Computed values

Task: estimate the WC result for ZnGa₂SiP₄ (I4̄2m, #121).
Answer: volume 20 Å³ per atom